Computed values

crystal, system, functional, remark, defect transition level (+3/+1) above E_V of In0.5Ga0.5As [eV], defect transition level (+1/-3) above E_V of In0.5Ga0.5As [eV]
V_Ga near the Al2O3/In0.5Ga0.5As(001) interface with As termination, "5.4 Å into the In0.5Ga0.5As from interface 1, the upper As-terminated (001) face of In0.5Ga0.5As against Al2O3, at a site bonded to 4 As", HISS, one site in one model; the defect moves or rebonds away from this site; the same calculation in HSE06 missed its lab check, 0.06, 0.76